DFT results

With PBEsol, we obtain for monoclinic RuNi (C2/m) an average Ni-site bond length (12 nearest neighbors) of 2.562 Å.
With PBE, we obtain for Ag2NiSn (Pm) an average Ni-site bond length (12 nearest neighbors) of 2.901 Å.